Relaxed structures from a DFT study of interstitial He at the threading edge (a-type) dislocation in SiC (P63mc)

They can include metastable forms and reference structures, such as a clean host or a free molecule. Learned potentials proposed many of the starting structures, and made any amorphous part.

The defect in the dipole's cell (C240HeSi240, charge +1, net moment 1 μB), relaxed in r2SCAN:
481
Lattice="13.9724 -16.1839 0.0157 16.7774 16.1839 -0.0009 0 0 10.0766" pbc="T T T"
Si 3.01 -3.275 0.006
Si 8.9 -3.334 0.009
Si 11.846 -3.201 0.009
Si 9.938 -0.523 0.008
Si 12.946 -0.445 0.006
Si 19.143 -0.253 0.043
Si 4.052 2.111 0.012
Si 7.644 2.102 0.024
Si 10.84 2.246 0.004
Si 9.006 4.919 0.003
Si 21.187 5.185 0.006
Si 16.817 13.042 0.001
Si 4.805 -0.775 0.077
Si 7.109 -0.803 0.112
C 5.957 -3.478 1.85
C 14.851 -13.965 1.9
C 10.431 -11.254 1.889
C 13.5 -11.275 1.898
C 16.632 -11.308 1.909
C 8.996 -8.604 1.883
C 12.038 -8.608 1.893
C 15.118 -8.586 1.901
C 18.236 -8.556 1.908
C 21.333 -8.528 1.911
C 7.482 -6.017 1.876
C 10.501 -5.968 1.888
C 13.528 -5.905 1.896
C 16.616 -5.84 1.901
C 19.762 -5.711 1.912
C 22.898 -5.738 1.905
C 8.904 -3.368 1.885
C 3.025 -3.27 1.888
C 11.847 -3.226 1.897
C 14.879 -3.164 1.9
C 24.629 -3.074 1.905
C 18.011 -3.045 1.91
C 21.394 -2.889 1.894
C 7.292 -0.759 1.938
C 4.676 -0.684 1.927
C 1.84 -0.495 1.875
C 10.025 -0.544 1.887
C 12.955 -0.454 1.89
C 15.948 -0.385 1.891
C 26.552 -0.413 1.897
C 29.601 -0.445 1.897
C 23.488 -0.306 1.888
C 18.863 -0.109 1.852
C 4.111 2.099 1.898
C 7.504 2.061 1.906
C 10.768 2.217 1.895
C 13.867 2.302 1.884
C 25.503 2.304 1.88
C 28.523 2.25 1.892
C 16.832 2.409 1.866
C 22.588 2.454 1.857
C 19.724 2.569 1.851
C 5.82 4.823 1.895
C 8.974 4.894 1.902
C 12.097 4.979 1.892
C 15.151 5.04 1.883
C 24.192 5.011 1.877
C 18.154 5.103 1.875
C 21.182 5.12 1.878
C 22.724 7.637 1.877
C 10.467 7.682 1.894
C 13.562 7.7 1.887
C 16.612 7.713 1.883
C 19.653 7.682 1.879
C 21.201 10.208 1.874
C 18.18 10.324 1.883
C 12.06 10.389 1.888
C 15.142 10.374 1.885
C 16.823 13.028 1.887
C 13.773 13.061 1.888
Si 13.221 -14.86 2.527
Si 11.926 -12.162 2.525
Si 15.023 -12.182 2.525
Si 10.501 -9.495 2.525
Si 13.567 -9.494 2.527
Si 16.672 -9.489 2.528
Si 19.79 -9.502 2.528
Si 8.998 -6.867 2.523
Si 5.947 -6.828 2.522
Si 12.027 -6.841 2.525
Si 15.092 -6.786 2.527
Si 18.213 -6.705 2.529
Si 21.327 -6.668 2.532
Si 4.45 -4.257 2.515
Si 7.452 -4.301 2.516
Si 10.416 -4.217 2.523
Si 13.403 -4.122 2.525
Si 16.5 -4.036 2.527
Si 26.152 -4.009 2.533
Si 22.981 -3.914 2.536
Si 19.721 -3.841 2.54
Si 5.975 -1.777 2.512
Si 8.721 -1.623 2.522
Si 3.192 -1.508 2.534
Si 11.556 -1.44 2.521
Si 14.531 -1.378 2.515
Si 17.604 -1.254 2.499
Si 24.951 -1.306 2.535
Si 28.022 -1.349 2.531
Si 5.717 0.972 2.472
Si 9.276 1.178 2.506
Si 2.377 1.254 2.506
Si 12.423 1.322 2.514
Si 15.451 1.398 2.509
Si 26.941 1.358 2.526
Si 23.955 1.452 2.525
Si 18.366 1.555 2.481
Si 4.212 3.917 2.502
Si 7.418 3.899 2.502
Si 10.587 4.023 2.512
Si 13.673 4.095 2.514
Si 25.656 4.071 2.521
Si 16.688 4.169 2.509
Si 22.654 4.205 2.523
Si 19.679 4.279 2.521
Si 8.927 6.73 2.517
Si 12.033 6.783 2.518
Si 15.098 6.813 2.517
Si 18.129 6.838 2.519
Si 21.183 6.837 2.522
Si 24.231 6.752 2.521
Si 19.668 9.408 2.521
Si 10.483 9.502 2.517
Si 13.591 9.484 2.518
Si 16.643 9.468 2.52
Si 15.266 12.144 2.519
Si 18.272 12.074 2.521
Si 17.072 14.802 2.517
Si 21.928 -1.155 2.591
Si 21.107 1.684 2.595
He 19.799 -1.54 3.573
C 5.954 -1.868 4.328
C 13.269 -14.866 4.426
C 11.948 -12.17 4.421
C 15.041 -12.186 4.425
C 10.508 -9.505 4.415
C 13.575 -9.501 4.422
C 16.679 -9.491 4.43
C 19.793 -9.514 4.436
C 9 -6.88 4.406
C 12.027 -6.853 4.417
C 5.943 -6.841 4.402
C 15.089 -6.793 4.427
C 18.216 -6.71 4.436
C 21.328 -6.676 4.439
C 4.444 -4.287 4.388
C 7.453 -4.333 4.392
C 10.412 -4.244 4.406
C 13.382 -4.138 4.42
C 16.481 -4.046 4.432
C 26.173 -4.017 4.433
C 22.988 -3.931 4.448
C 19.73 -3.827 4.45
C 8.746 -1.701 4.402
C 3.236 -1.531 4.408
C 11.512 -1.469 4.415
C 14.472 -1.406 4.411
C 28.077 -1.361 4.424
C 17.533 -1.304 4.402
C 25.011 -1.309 4.422
C 22.031 -1.248 4.395
C 5.662 1.055 4.417
C 9.252 1.177 4.424
C 2.415 1.258 4.417
C 12.373 1.31 4.419
C 26.989 1.346 4.419
C 15.396 1.382 4.414
C 23.999 1.425 4.408
C 18.301 1.567 4.398
C 21.144 1.657 4.378
C 4.216 3.925 4.412
C 7.41 3.872 4.417
C 10.573 4.01 4.416
C 13.655 4.079 4.415
C 25.671 4.058 4.415
C 16.671 4.158 4.407
C 22.671 4.197 4.4
C 19.667 4.25 4.399
C 8.921 6.716 4.42
C 24.236 6.747 4.406
C 12.028 6.771 4.417
C 15.094 6.802 4.412
C 18.125 6.825 4.403
C 21.178 6.823 4.4
C 19.665 9.394 4.399
C 10.485 9.491 4.422
C 13.597 9.476 4.415
C 16.65 9.458 4.407
C 15.29 12.133 4.41
C 18.29 12.062 4.401
C 17.124 14.786 4.411
Si 14.885 -13.971 5.048
Si 10.448 -11.263 5.045
Si 13.515 -11.283 5.045
Si 16.639 -11.314 5.042
Si 9 -8.61 5.044
Si 12.041 -8.617 5.045
Si 15.118 -8.596 5.045
Si 18.236 -8.571 5.048
Si 21.332 -8.547 5.049
Si 7.478 -6.036 5.042
Si 10.494 -5.985 5.044
Si 13.515 -5.919 5.045
Si 16.605 -5.855 5.048
Si 5.952 -3.525 5.047
Si 8.891 -3.425 5.049
Si 3.05 -3.286 5.035
Si 11.813 -3.245 5.044
Si 14.838 -3.182 5.045
Si 4.789 -0.704 5.003
Si 12.872 -0.468 5.049
Si 26.627 -0.421 5.048
Si 23.564 -0.32 5.04
Si 7.49 2.017 5.04
Si 4.111 2.111 5.024
Si 10.737 2.211 5.04
Si 28.564 2.241 5.048
Si 13.819 2.292 5.043
Si 25.541 2.292 5.049
Si 22.622 2.452 5.039
Si 5.819 4.808 5.032
Si 8.963 4.868 5.029
Si 12.083 4.967 5.035
Si 15.136 5.034 5.039
Si 24.206 5.013 5.043
Si 18.149 5.093 5.042
Si 21.181 5.102 5.034
Si 22.72 7.627 5.04
Si 10.468 7.664 5.035
Si 13.563 7.692 5.037
Si 16.614 7.707 5.038
Si 19.652 7.675 5.038
Si 21.199 10.194 5.04
Si 18.191 10.317 5.036
Si 12.074 10.38 5.038
Si 15.157 10.367 5.037
Si 16.858 13.019 5.037
Si 13.813 13.055 5.035
Si 22.91 -5.764 5.055
Si 19.76 -5.734 5.05
Si 17.977 -3.075 5.056
Si 24.668 -3.077 5.052
Si 21.436 -2.938 5.08
Si 7.262 -1.023 5.099
Si 9.947 -0.562 5.065
Si 1.919 -0.505 5.058
Si 29.67 -0.454 5.054
Si 15.821 -0.379 5.051
Si 16.777 2.416 5.053
Si 19.726 2.523 5.053
Si 18.542 -0.053 5.156
C 14.871 -13.966 6.942
C 13.507 -11.271 6.935
C 16.63 -11.305 6.938
C 10.442 -11.249 6.931
C 9.005 -8.584 6.923
C 12.04 -8.598 6.931
C 15.116 -8.585 6.938
C 18.235 -8.571 6.946
C 21.333 -8.541 6.948
C 7.484 -6.003 6.916
C 10.493 -5.95 6.926
C 13.519 -5.898 6.935
C 16.612 -5.846 6.945
C 5.953 -3.502 6.907
C 8.867 -3.353 6.915
C 3.042 -3.283 6.904
C 11.81 -3.22 6.927
C 14.854 -3.163 6.935
C 17.995 -3.067 6.947
C 24.609 -3.062 6.947
C 5.131 -0.785 6.876
C 6.768 -0.809 6.89
C 2.041 -0.51 6.939
C 9.796 -0.548 6.942
C 12.854 -0.464 6.934
C 29.688 -0.452 6.942
C 15.885 -0.404 6.93
C 26.614 -0.419 6.937
C 18.923 -0.306 6.903
C 23.57 -0.334 6.915
C 4.11 2.116 6.927
C 7.58 2.092 6.937
C 10.785 2.232 6.935
C 28.549 2.247 6.936
C 13.863 2.299 6.933
C 25.526 2.301 6.932
C 16.853 2.375 6.931
C 22.631 2.537 6.897
C 19.738 2.572 6.906
C 5.83 4.802 6.934
C 8.99 4.905 6.925
C 12.104 4.989 6.927
C 15.159 5.037 6.925
C 24.208 5.048 6.92
C 18.158 5.114 6.917
C 21.182 5.164 6.901
C 10.468 7.688 6.931
C 13.566 7.707 6.927
C 16.615 7.723 6.92
C 19.649 7.704 6.913
C 22.724 7.663 6.915
C 21.198 10.218 6.913
C 18.185 10.333 6.916
C 12.058 10.399 6.931
C 15.15 10.383 6.924
C 16.852 13.03 6.919
C 13.787 13.065 6.924
C 19.752 -5.735 6.95
C 22.883 -5.729 6.954
C 21.316 -2.864 6.967
Si 4.579 -2.495 7.546
Si 22.334 0.837 7.536
Si 20.114 0.894 7.547
Si 16.525 -13.109 7.571
Si 13.363 -13.048 7.568
Si 11.993 -10.369 7.565
Si 15.084 -10.389 7.566
Si 18.228 -10.428 7.568
Si 8.966 -10.318 7.565
Si 7.489 -7.717 7.563
Si 10.521 -7.706 7.565
Si 13.566 -7.691 7.565
Si 16.66 -7.67 7.567
Si 19.776 -7.608 7.57
Si 22.876 -7.584 7.573
Si 5.957 -5.185 7.564
Si 8.96 -5.099 7.568
Si 11.963 -5.006 7.564
Si 15.019 -4.965 7.565
Si 18.13 -4.888 7.568
Si 24.495 -4.863 7.568
Si 21.313 -4.774 7.574
Si 7.339 -2.547 7.57
Si 10.239 -2.33 7.565
Si 13.246 -2.255 7.563
Si 16.317 -2.198 7.566
Si 26.269 -2.19 7.567
Si 19.507 -2.078 7.56
Si 23.091 -2.077 7.568
Si 3.759 0.341 7.568
Si 8.08 0.338 7.587
Si 0.568 0.446 7.561
Si 11.217 0.455 7.571
Si 14.265 0.522 7.571
Si 25.176 0.539 7.567
Si 28.222 0.48 7.57
Si 17.247 0.622 7.587
Si 5.837 2.93 7.571
Si 9.117 3.096 7.559
Si 12.265 3.199 7.561
Si 27.081 3.173 7.567
Si 15.302 3.268 7.567
Si 24.133 3.319 7.561
Si 18.248 3.39 7.564
Si 21.197 3.474 7.551
Si 7.386 5.779 7.555
Si 10.515 5.866 7.556
Si 13.608 5.923 7.558
Si 16.64 5.975 7.559
Si 19.661 5.991 7.559
Si 22.717 5.952 7.561
Si 21.191 8.507 7.559
Si 12.021 8.6 7.556
Si 15.099 8.613 7.557
Si 18.145 8.591 7.557
Si 19.73 11.157 7.556
Si 13.64 11.286 7.555
Si 16.708 11.262 7.556
Si 18.428 13.901 7.556
Si 15.389 13.96 7.554
C 8.953 -10.314 9.447
C 7.492 -7.702 9.442
C 5.961 -5.154 9.435
C 8.978 -5.08 9.45
C 4.522 -2.479 9.429
C 7.398 -2.504 9.436
C 3.569 0.37 9.436
C 8.281 0.379 9.443
C 17.423 0.615 9.446
C 22.04 0.844 9.427
C 20.403 0.884 9.429
C 15.352 3.278 9.446
C 24.097 3.318 9.433
C 18.29 3.387 9.428
C 21.2 3.519 9.417
C 16.654 5.977 9.444
C 19.664 6.005 9.438
C 22.719 5.967 9.438
C 21.195 8.518 9.44
C 15.097 8.62 9.449
C 18.141 8.597 9.444
C 19.716 11.163 9.445
C 16.69 11.271 9.449
C 18.376 13.913 9.447
C 15.339 13.968 9.449
C 14.44 -15.724 9.46
C 16.495 -13.098 9.473
C 13.324 -13.038 9.463
C 11.978 -10.361 9.458
C 15.073 -10.38 9.467
C 18.229 -10.425 9.475
C 10.522 -7.698 9.452
C 13.568 -7.678 9.462
C 16.665 -7.659 9.469
C 19.775 -7.591 9.476
C 22.877 -7.574 9.476
C 11.981 -4.988 9.459
C 15.038 -4.948 9.463
C 18.145 -4.867 9.471
C 24.48 -4.854 9.469
C 21.314 -4.763 9.479
C 10.294 -2.304 9.454
C 13.303 -2.236 9.46
C 16.375 -2.177 9.466
C 26.217 -2.185 9.467
C 19.567 -2.053 9.48
C 23.036 -2.081 9.471
C 11.334 0.478 9.451
C 14.374 0.536 9.456
C 25.043 0.55 9.459
C 28.134 0.489 9.461
C 5.843 2.891 9.468
C 9.153 3.114 9.466
C 12.31 3.214 9.457
C 27.041 3.183 9.452
C 7.388 5.785 9.462
C 10.528 5.879 9.46
C 13.624 5.932 9.451
C 12.02 8.609 9.454
C 13.621 11.295 9.451
Si 14.821 -13.961 10.087
Si 13.486 -11.264 10.085
Si 16.613 -11.3 10.088
Si 10.422 -11.239 10.082
Si 8.997 -8.577 10.081
Si 12.035 -8.591 10.083
Si 15.112 -8.578 10.085
Si 18.233 -8.566 10.086
Si 21.332 -8.534 10.089
Si 7.484 -5.981 10.081
Si 10.501 -5.942 10.083
Si 13.528 -5.887 10.083
Si 16.62 -5.835 10.082
Si 19.752 -5.734 10.087
Si 22.886 -5.729 10.083
Si 5.953 -3.437 10.065
Si 14.888 -3.147 10.083
Si 24.587 -3.051 10.082
Si 18.03 -3.047 10.083
Si 21.327 -2.897 10.069
Si 1.909 -0.497 10.069
Si 15.998 -0.383 10.081
Si 26.515 -0.405 10.085
Si 29.605 -0.441 10.088
Si 23.363 -0.291 10.08
Si 13.919 2.314 10.076
Si 25.472 2.315 10.077
Si 28.498 2.256 10.083
Si 16.916 2.389 10.067
Si 22.568 2.522 10.062
Si 19.812 2.563 10.061
Si 5.829 4.801 10.072
Si 12.124 5.002 10.076
Si 24.188 5.047 10.077
Si 15.179 5.051 10.074
Si 18.182 5.119 10.075
Si 10.476 7.695 10.074
Si 13.571 7.716 10.074
Si 16.62 7.729 10.076
Si 19.653 7.719 10.079
Si 22.728 7.676 10.079
Si 21.202 10.24 10.078
Si 18.175 10.339 10.078
Si 12.051 10.407 10.071
Si 15.14 10.391 10.075
Si 13.756 13.077 10.073

The defect in the dipole's cell (C240HeSi240, charge -1, net moment 1 μB), relaxed in r2SCAN:
481
Lattice="13.9724 -16.1839 0.0157 16.7774 16.1839 -0.0009 0 0 10.0766" pbc="T T T"
Si 7.482 -5.986 0.006
Si 3.011 -3.278 0.007
Si 8.899 -3.336 0.01
Si 11.846 -3.199 0.009
Si 18.032 -3.029 0.012
Si 9.936 -0.522 0.008
Si 12.945 -0.44 0.007
Si 15.998 -0.373 0.009
Si 26.523 -0.402 0.012
Si 23.384 -0.291 0.023
Si 4.053 2.115 0.01
Si 7.643 2.105 0.022
Si 19.816 2.545 0.014
Si 22.558 2.503 0.024
Si 24.18 5.032 0.009
Si 18.185 5.105 0.007
Si 21.185 5.167 0.015
Si 19.653 7.708 0.006
Si 22.725 7.665 0.006
Si 21.202 10.233 0.004
Si 18.176 10.334 0.002
Si 16.818 13.041 0.001
Si 4.806 -0.776 0.078
Si 7.107 -0.804 0.112
Si 19.117 -0.238 0.095
C 14.857 -13.963 1.899
C 10.431 -11.255 1.89
C 13.501 -11.272 1.897
C 16.633 -11.303 1.907
C 8.991 -8.61 1.886
C 12.036 -8.608 1.893
C 15.117 -8.582 1.9
C 18.235 -8.548 1.906
C 21.332 -8.521 1.908
C 7.48 -6.022 1.878
C 10.497 -5.971 1.889
C 13.525 -5.905 1.896
C 16.614 -5.833 1.9
C 19.763 -5.699 1.908
C 22.896 -5.721 1.904
C 5.956 -3.481 1.851
C 8.9 -3.37 1.886
C 3.026 -3.272 1.889
C 11.841 -3.226 1.898
C 14.87 -3.163 1.899
C 24.642 -3.075 1.905
C 18.001 -3.034 1.91
C 21.398 -2.846 1.892
C 7.286 -0.761 1.938
C 4.676 -0.686 1.927
C 1.847 -0.494 1.875
C 10.014 -0.543 1.886
C 12.933 -0.452 1.89
C 15.905 -0.388 1.891
C 26.59 -0.414 1.896
C 29.619 -0.445 1.896
C 23.586 -0.315 1.881
C 18.805 -0.1 1.877
C 4.113 2.101 1.896
C 7.5 2.062 1.905
C 10.761 2.22 1.894
C 13.857 2.305 1.883
C 25.515 2.306 1.881
C 28.531 2.252 1.891
C 16.819 2.417 1.865
C 22.565 2.422 1.891
C 19.759 2.51 1.871
C 5.819 4.828 1.892
C 8.971 4.898 1.9
C 12.092 4.983 1.891
C 15.147 5.044 1.883
C 24.181 4.997 1.885
C 18.165 5.082 1.881
C 21.182 5.103 1.884
C 22.72 7.629 1.881
C 10.465 7.688 1.892
C 13.561 7.702 1.887
C 16.616 7.706 1.885
C 19.655 7.674 1.882
C 21.201 10.203 1.877
C 18.183 10.319 1.885
C 12.063 10.389 1.886
C 15.146 10.371 1.886
C 16.829 13.026 1.888
C 13.782 13.059 1.888
Si 13.225 -14.86 2.526
Si 11.925 -12.162 2.525
Si 15.024 -12.179 2.523
Si 10.498 -9.499 2.525
Si 13.567 -9.492 2.526
Si 16.674 -9.481 2.525
Si 19.79 -9.491 2.524
Si 8.995 -6.875 2.525
Si 5.945 -6.84 2.524
Si 12.027 -6.841 2.525
Si 15.094 -6.778 2.525
Si 18.217 -6.688 2.526
Si 21.328 -6.648 2.528
Si 4.45 -4.263 2.517
Si 7.451 -4.306 2.517
Si 10.414 -4.219 2.523
Si 13.404 -4.118 2.525
Si 16.504 -4.019 2.525
Si 26.15 -4.007 2.531
Si 22.963 -3.866 2.529
Si 19.73 -3.803 2.532
Si 5.972 -1.781 2.512
Si 8.717 -1.623 2.522
Si 3.195 -1.51 2.534
Si 11.548 -1.438 2.521
Si 14.516 -1.372 2.516
Si 24.979 -1.301 2.528
Si 28.039 -1.347 2.529
Si 17.585 -1.222 2.505
Si 5.719 0.972 2.47
Si 9.276 1.181 2.505
Si 2.38 1.255 2.504
Si 12.421 1.324 2.513
Si 15.45 1.397 2.51
Si 23.958 1.445 2.517
Si 26.944 1.355 2.526
Si 18.357 1.542 2.483
Si 4.213 3.921 2.5
Si 7.417 3.904 2.5
Si 10.585 4.027 2.51
Si 13.672 4.095 2.514
Si 25.651 4.064 2.522
Si 16.686 4.162 2.511
Si 19.693 4.222 2.524
Si 22.64 4.154 2.529
Si 8.925 6.739 2.514
Si 24.224 6.733 2.524
Si 12.03 6.787 2.516
Si 15.097 6.81 2.518
Si 18.135 6.817 2.522
Si 21.181 6.814 2.527
Si 19.668 9.396 2.523
Si 10.476 9.516 2.514
Si 13.589 9.485 2.517
Si 16.645 9.46 2.52
Si 15.268 12.141 2.518
Si 18.274 12.068 2.522
Si 17.08 14.801 2.516
Si 21.893 -0.951 2.557
Si 21.103 1.408 2.583
He 19.836 -1.593 3.49
C 5.956 -1.869 4.329
C 13.27 -14.865 4.426
C 11.946 -12.17 4.421
C 15.041 -12.183 4.423
C 10.506 -9.507 4.416
C 13.575 -9.498 4.422
C 16.679 -9.486 4.428
C 19.792 -9.507 4.434
C 8.998 -6.887 4.408
C 12.026 -6.853 4.417
C 5.944 -6.846 4.405
C 15.09 -6.785 4.426
C 18.217 -6.699 4.434
C 21.329 -6.668 4.436
C 4.445 -4.29 4.389
C 7.453 -4.336 4.393
C 10.411 -4.246 4.407
C 13.382 -4.133 4.42
C 16.485 -4.028 4.43
C 26.179 -4.016 4.432
C 22.996 -3.927 4.443
C 19.736 -3.815 4.446
C 8.748 -1.703 4.402
C 3.239 -1.532 4.408
C 11.514 -1.467 4.416
C 14.482 -1.395 4.414
C 28.088 -1.36 4.424
C 17.562 -1.261 4.413
C 22.061 -1.251 4.376
C 25.03 -1.308 4.423
C 5.659 1.055 4.416
C 9.247 1.178 4.423
C 2.416 1.259 4.416
C 12.365 1.312 4.419
C 26.986 1.347 4.421
C 15.384 1.383 4.416
C 23.987 1.419 4.409
C 21.067 1.535 4.43
C 18.266 1.62 4.394
C 4.215 3.929 4.41
C 7.407 3.875 4.415
C 10.569 4.013 4.415
C 13.649 4.081 4.414
C 25.666 4.053 4.416
C 16.657 4.171 4.408
C 22.65 4.16 4.409
C 19.661 4.26 4.403
C 8.919 6.721 4.418
C 24.228 6.731 4.41
C 12.026 6.774 4.416
C 15.089 6.808 4.412
C 18.122 6.826 4.406
C 21.179 6.817 4.404
C 19.666 9.39 4.401
C 10.486 9.494 4.42
C 13.598 9.478 4.414
C 16.65 9.458 4.408
C 15.295 12.133 4.41
C 18.293 12.06 4.402
C 17.13 14.786 4.411
Si 14.882 -13.97 5.046
Si 10.438 -11.268 5.045
Si 13.512 -11.281 5.043
Si 16.637 -11.308 5.039
Si 8.992 -8.622 5.045
Si 12.038 -8.618 5.044
Si 15.118 -8.588 5.043
Si 18.236 -8.557 5.044
Si 21.332 -8.532 5.045
Si 7.477 -6.042 5.044
Si 10.492 -5.989 5.044
Si 13.516 -5.913 5.044
Si 16.609 -5.836 5.045
Si 19.763 -5.708 5.044
Si 22.913 -5.749 5.048
Si 5.953 -3.528 5.048
Si 8.892 -3.427 5.05
Si 3.051 -3.288 5.036
Si 11.815 -3.243 5.043
Si 14.843 -3.168 5.043
Si 24.67 -3.069 5.047
Si 17.986 -3.033 5.049
Si 4.792 -0.703 5.002
Si 12.886 -0.467 5.047
Si 15.873 -0.382 5.044
Si 26.629 -0.423 5.046
Si 23.564 -0.329 5.036
Si 7.491 2.019 5.038
Si 4.11 2.114 5.021
Si 10.738 2.212 5.038
Si 28.556 2.24 5.047
Si 13.823 2.288 5.042
Si 25.52 2.284 5.047
Si 22.553 2.389 5.034
Si 19.715 2.528 5.039
Si 5.818 4.816 5.029
Si 8.963 4.875 5.027
Si 12.084 4.969 5.034
Si 15.134 5.037 5.039
Si 24.183 4.985 5.044
Si 18.146 5.088 5.041
Si 21.175 5.088 5.036
Si 22.716 7.617 5.043
Si 10.468 7.672 5.032
Si 13.562 7.696 5.037
Si 16.614 7.704 5.039
Si 19.652 7.665 5.04
Si 21.199 10.187 5.041
Si 18.192 10.312 5.037
Si 12.075 10.385 5.036
Si 15.158 10.367 5.037
Si 16.86 13.018 5.036
Si 13.814 13.056 5.033
Si 21.455 -2.908 5.064
Si 7.266 -1.027 5.099
Si 9.952 -0.562 5.064
Si 1.922 -0.505 5.057
Si 29.672 -0.454 5.053
Si 18.735 -0.008 5.066
Si 16.769 2.422 5.052
C 14.872 -13.964 6.941
C 10.44 -11.251 6.931
C 13.506 -11.268 6.934
C 16.63 -11.3 6.935
C 9.001 -8.59 6.925
C 12.038 -8.598 6.931
C 15.116 -8.58 6.937
C 18.234 -8.563 6.943
C 21.332 -8.533 6.945
C 7.483 -6.007 6.918
C 10.491 -5.952 6.926
C 13.518 -5.895 6.934
C 16.612 -5.837 6.942
C 19.753 -5.724 6.946
C 22.884 -5.722 6.95
C 5.953 -3.504 6.909
C 8.867 -3.354 6.916
C 3.043 -3.285 6.905
C 11.809 -3.219 6.927
C 14.852 -3.158 6.934
C 17.995 -3.056 6.944
C 24.616 -3.059 6.944
C 5.132 -0.786 6.876
C 6.769 -0.81 6.89
C 2.044 -0.509 6.939
C 9.795 -0.547 6.941
C 12.852 -0.461 6.933
C 15.883 -0.401 6.926
C 26.622 -0.417 6.936
C 29.694 -0.45 6.941
C 18.911 -0.289 6.892
C 23.578 -0.332 6.919
C 4.11 2.118 6.925
C 7.578 2.094 6.936
C 10.782 2.235 6.934
C 28.549 2.249 6.935
C 13.857 2.301 6.932
C 25.523 2.301 6.932
C 16.844 2.378 6.932
C 22.621 2.523 6.901
C 19.731 2.571 6.91
C 5.828 4.808 6.931
C 8.988 4.91 6.923
C 12.1 4.992 6.926
C 15.154 5.039 6.926
C 24.201 5.037 6.923
C 18.154 5.111 6.92
C 21.179 5.156 6.907
C 10.467 7.693 6.929
C 13.565 7.709 6.927
C 16.614 7.722 6.922
C 19.648 7.699 6.916
C 22.722 7.657 6.919
C 21.198 10.214 6.915
C 18.186 10.331 6.917
C 12.06 10.401 6.93
C 15.151 10.383 6.924
C 16.855 13.03 6.92
C 13.792 13.067 6.923
C 21.323 -2.852 6.96
Si 4.579 -2.496 7.547
Si 16.525 -13.105 7.568
Si 13.36 -13.047 7.567
Si 11.988 -10.371 7.565
Si 15.082 -10.384 7.564
Si 18.228 -10.418 7.566
Si 8.956 -10.328 7.566
Si 7.485 -7.724 7.565
Si 10.516 -7.71 7.565
Si 13.564 -7.687 7.564
Si 16.66 -7.658 7.565
Si 19.776 -7.591 7.566
Si 22.876 -7.571 7.57
Si 5.956 -5.189 7.565
Si 8.959 -5.102 7.568
Si 11.963 -5.005 7.563
Si 15.019 -4.956 7.564
Si 18.132 -4.868 7.565
Si 24.496 -4.855 7.567
Si 21.314 -4.751 7.57
Si 7.34 -2.549 7.571
Si 10.241 -2.33 7.565
Si 13.249 -2.251 7.562
Si 16.32 -2.184 7.564
Si 26.269 -2.187 7.567
Si 23.093 -2.069 7.57
Si 19.498 -2.042 7.56
Si 3.76 0.342 7.566
Si 8.082 0.34 7.586
Si 0.57 0.447 7.559
Si 11.221 0.457 7.569
Si 14.276 0.522 7.567
Si 25.175 0.538 7.567
Si 28.222 0.48 7.569
Si 17.268 0.613 7.569
Si 22.325 0.826 7.552
Si 20.106 0.888 7.562
Si 5.837 2.935 7.568
Si 9.117 3.1 7.557
Si 12.267 3.2 7.56
Si 27.074 3.169 7.566
Si 15.305 3.264 7.567
Si 24.117 3.304 7.565
Si 18.247 3.38 7.57
Si 21.189 3.458 7.561
Si 7.385 5.789 7.552
Si 10.515 5.872 7.554
Si 13.609 5.923 7.558
Si 22.71 5.939 7.565
Si 16.641 5.969 7.561
Si 19.659 5.98 7.563
Si 21.189 8.499 7.562
Si 12.021 8.604 7.555
Si 15.1 8.612 7.558
Si 18.145 8.585 7.559
Si 19.73 11.153 7.558
Si 13.64 11.288 7.554
Si 16.709 11.26 7.556
Si 18.428 13.9 7.556
Si 15.39 13.961 7.554
C 8.947 -10.321 9.449
C 7.488 -7.706 9.445
C 5.96 -5.157 9.436
C 4.523 -2.481 9.43
C 7.397 -2.506 9.437
C 3.572 0.372 9.435
C 8.275 0.38 9.442
C 11.327 0.481 9.449
C 17.411 0.623 9.433
C 22.041 0.83 9.446
C 20.4 0.871 9.444
C 15.346 3.282 9.445
C 24.088 3.307 9.442
C 18.293 3.381 9.437
C 21.2 3.506 9.428
C 16.655 5.974 9.447
C 19.664 5.999 9.442
C 22.716 5.96 9.442
C 21.194 8.515 9.443
C 18.142 8.594 9.447
C 19.717 11.161 9.447
C 18.38 13.913 9.447
C 15.344 13.969 9.449
C 14.447 -15.722 9.458
C 16.498 -13.094 9.471
C 13.327 -13.036 9.461
C 11.977 -10.361 9.457
C 15.073 -10.376 9.466
C 18.228 -10.419 9.472
C 10.518 -7.701 9.454
C 13.565 -7.677 9.461
C 16.663 -7.653 9.467
C 19.774 -7.584 9.473
C 22.876 -7.567 9.473
C 8.975 -5.082 9.451
C 11.978 -4.988 9.459
C 15.035 -4.944 9.462
C 18.143 -4.86 9.469
C 24.483 -4.851 9.468
C 21.314 -4.752 9.475
C 10.29 -2.304 9.454
C 13.297 -2.234 9.46
C 16.37 -2.172 9.465
C 26.224 -2.183 9.467
C 23.045 -2.079 9.471
C 19.561 -2.041 9.484
C 14.364 0.54 9.453
C 28.146 0.491 9.459
C 25.06 0.552 9.455
C 5.841 2.895 9.466
C 9.148 3.118 9.465
C 12.304 3.218 9.456
C 27.043 3.183 9.451
C 7.386 5.791 9.459
C 10.524 5.884 9.458
C 13.621 5.935 9.451
C 12.019 8.611 9.453
C 15.098 8.618 9.45
C 13.624 11.295 9.451
C 16.693 11.27 9.45
Si 14.822 -13.958 10.085
Si 13.486 -11.262 10.084
Si 16.614 -11.294 10.086
Si 10.418 -11.243 10.083
Si 8.992 -8.585 10.084
Si 12.033 -8.591 10.083
Si 15.112 -8.572 10.083
Si 18.234 -8.555 10.084
Si 21.331 -8.522 10.086
Si 10.499 -5.945 10.083
Si 13.529 -5.882 10.082
Si 16.622 -5.823 10.081
Si 19.754 -5.716 10.085
Si 22.882 -5.714 10.084
Si 5.953 -3.441 10.065
Si 14.89 -3.138 10.084
Si 24.586 -3.044 10.087
Si 21.321 -2.873 10.082
Si 1.912 -0.497 10.069
Si 29.61 -0.44 10.087
Si 10.839 2.249 10.079
Si 13.92 2.315 10.075
Si 25.47 2.311 10.08
Si 28.498 2.256 10.083
Si 16.915 2.383 10.069
Si 5.829 4.809 10.07
Si 9.004 4.925 10.077
Si 12.122 5.004 10.075
Si 15.178 5.048 10.076
Si 10.472 7.702 10.072
Si 13.569 7.717 10.074
Si 16.621 7.721 10.079
Si 12.049 10.411 10.071
Si 15.14 10.389 10.075
Si 13.756 13.078 10.075
